orthorhombic Ga4In2PAs5 [Pmm2, no. 25], uniaxial [001] strain of -1.2% by GFN1-xTB (tight binding) -> strain energy per atom 0.515 meV atom⁻¹, uniaxial stress σ (positive in tension) -0.587 GPa
orthorhombic Be3CdS3Se [Pmm2, no. 25], uniaxial [100] strain of -1.5% by r²SCAN -> strain energy per atom 1.569 meV atom⁻¹, uniaxial stress σ (positive in tension) -1.938 GPa